First-principles data

At the HSE06 hybrid DFT level, Al on B's site next to Be on B's site in h-BN (space group P63/mmc) (at the measured lattice, charge +1, spin 1, about C1 symmetry, nucleus: B with 3 N at 1.42 to 1.44 Å, 3.18 Å from the atom with the most spin) shows a boron-11 quadrupole coupling constant (QCC) of 3.72 MHz, an EFG asymmetry (V$_{xx}$ − V$_{yy}$)/V$_{zz}$ of 0.06, a N↑ − N↓ in the atom's Voronoi cell of -0.024 electrons, a s contribution to the site's PAW-sphere spin magnetisation of -0.005 electrons and a PAW-sphere p spin population of the atom of -0.024 electrons.